Calculations on Pd4Au4Bi (space group #139) with GGA-PBEsol yield a heat of formation of -0.12 eV per atom. Calculations on Rb13Ba2Au5Br10 (space group #79) (far configuration) with GGA-PBEsol (remark: doubtful: the reference from which the result counts may be unsound) yield an E(pair) − E(isolated defects) of 0.613 eV. With HISS, we obtain for TaNbW2 (space group #225) an electronic density of states near the Fermi level (within about 0.2 eV) of 0.668 states/eV per atom and a Fermi velocity averaged over the Fermi surface of 7.335 10⁵ m/s. With PET-OMat-S (machine-learned potential), we obtain for the La_Sr defect in Sr2Pd6BSi (space group #166) (substitution level 1/8) a substitution energy of -0.68 eV. Calculations on the (100) surface of Hg2Zn3Se5 (space group Imm2) (8.2 Å film) with HISS yield a VBM depth below vacuum of 6.43 eV. With r²SCAN, we obtain for RbCdBiBrCl5 (space group #1) (remark: doubtful) an electron band mass of 1.15 m₀. With r2SCAN+SOC, we obtain for MgAg2SiSSe3 (space group #8) an electron band mass of 0.19 m₀. Calculations on the Sn_Ta defect in TaNb2Ge6 (space group #21) (substitution level 1/4) with HISS yield an electronic density of states near the Fermi level (within about 0.4 eV) of 0.277 states/eV per atom. Calculations on the (11-20) surface of Ba2AuCu (space group R3m) (11.4 Å film) with mBEEF yield a calculated E_gap of 0.00 eV. With r²SCAN, we obtain for the Gd_Bi defect in dreyerite (bismuth vanadate) (substitution level 1/6) a cell spin magnetic moment of 7.001 Bohr magnetons and a max. atomic spin moment ms of 6.752 Bohr magnetons. Calculations on CdHgOSe (space group Pca21) with GGA-PBEsol yield a lattice constant a of 6.690 Å, a b of 7.917 Å and a c lattice constant of 6.386 Å. Calculations on Mg substituting for Zn (site 2 of 3) in La2Zn4Al3Si (space group C222) (1 in 12) with vdW-DF2 yield an electronic density of states near the Fermi level (within about 0.4 eV) of 0.308 states/eV per atom. With MS-B86bl, we obtain for Y3PtAl3Si2 (space group #189) (remark: doubtful: it includes the strain energy of another functional's geometry) a heat of formation of -0.90 eV per atom. With EV93, we obtain for a 2D sheet of boron monoselenide (space group #164) (3-layer stack) an electron band mass of 0.37 m₀. Calculations on VMo (110) (space group #221) (d_slab = 8.6 Å) with PET-MAD-S 1.6 (machine-learned potential) yield a surface energy σ of 2.87 J/m². Calculations on the Ge_N defect in AgNCO (space group #11) (substitution level 1/8) with rVV10 yield a substitution energy of 2.17 eV. Calculations on GaAl2B2N5 (010) (space group #44) (d_slab = 7.1 Å) with HSE yield an electron affinity of 1.89 eV. Calculations on S substituting for P in BaYP2O8 (space group P-3m1) (1 in 6) with r²SCAN yield a substitution energy of 1.11 eV. Calculations on Ba2Sr2O3 (space group #35) with AM05 yield a bulk modulus of 43 GPa. With HSE, we obtain for the (110) surface of La3AgO6 (space group P2/m) (6.4 Å film) a surface energy σ of 0.65 J/m². With GGA-PBEsol, we obtain for Sc4Ir3Ag (space group #166) a bulk modulus of 155 GPa. Calculations on CuSnBiSe3 (001) (space group #11) (d_slab = 8.8 Å) with HSE yield a ⟨dNN⟩ of 2.616 Å, a z_max − z_min of the slab's atomic positions of 6.566 Å and a smallest interatomic separation of 2.491 Å. Calculations on SrAlSiH (11-20) (space group #156) (d_slab = 4.2 Å) with r2SCAN+D3(BJ) yield a VBM depth below vacuum of 3.79 eV. Calculations on the neutral O_i defect in Cd2HgZn3Se6 (space group #156) (36 atoms/cell) with r²SCAN yield a maximum displacement of a host atom from its unrelaxed position of 0.900 Å.